We ran r2SCAN on Nb8CuNi3Ga12 in R-3m and found that its V/N is 15 Å³/atom.
We ran BEEF-vdW on orthorhombic Hf$_{3}$TiTa$_{4}$Si$_{4}$ in Amm2, no. 38 (under uniaxial strain of -1% in the [010] direction) and found that its average DOS within approximately ±0.4 eV of the Fermi level is 0.509 states/eV per atom, its E$_{strained}$ − E$_{unstrained}$ is 1.945 meV atom⁻¹ and its applied uniaxial stress (σ > 0 for tension) is -3.533 GPa.
We ran HSE06 on monoclinic Pd$_{5}$NiGe$_{4}$ in Pm, no. 6 and found that its ΔE$_{f}$ is -0.5 eV/atom.
We ran r2SCAN on rhombohedral VPt$_{2}$S$_{6}$ in R$\bar{3}$, no. 148 (spin-restricted) and found that its theoretical band gap is 0.0 eV.
We ran revPBE0 on monoclinic BeCd$_{3}$Zn$_{6}$S$_{10}$ in Pm, no. 6 and found that its theoretical E$_{g}$ (direct) is 3.524 eV.
We ran r2SCAN on Mo2PtNiSi2 in F-43m and found that its average DOS within approximately ±0.4 eV of the Fermi level is 0.650 states/eV per atom, its degree of spin polarisation around E$_{F}$ is 50.41 % and its largest single-site spin moment (m$_{max}$) is 1.228 Bohr magnetons.
When beta-InSe in P6$_{3}$/mmc, no. 194 is calculated with rev-vdW-DF2, the V/N is 30 Å³/atom.
When monoclinic Co$_{4}$Pd$_{5}$Ni in P2/m, no. 10 is calculated with PBEsol, the average nearest-neighbor distance at the 12-coordinate Pd site is 2.617 Å.
When tetragonal Ba$_{4}$SnBr$_{10}$ in I4/m, no. 87 is calculated with PBEsol, the theoretical E$_{g}$ (direct) is 3.522 eV.
When monoclinic BaAg$_{2}$GeS$_{3}$Se in P2$_{1}$, no. 4 is calculated with HSE12, the theoretical E$_{g}$ (direct) is 1.912 eV.
When monoclinic Cu$_{4}$LiAl in C2/m, no. 12 is calculated with PET-OMAD-S (machine-learned potential), the G$_{Hill}$ is 45.07 GPa, the E$_{Hill}$ is 119.3 GPa, the ν$_{VRH}$ is 0.324, the polycrystalline longitudinal sound velocity is 5.080 km/s, the polycrystalline transverse sound velocity is 2.593 km/s and the Debye temperature Θ$_{D}$ from the average sound velocity is 378.9 K.
When Ga2Al3PAs4 in Imm2 is calculated with HLE17, the hole conductivity effective mass (directional harmonic mean) is 0.242 m_e.